Calculated properties

Q: What does HSE06+D3 give for monoclinic CAsF5N2OSe2 (space group P21/c)?
A: The effective mass of electrons is 5.07 m0.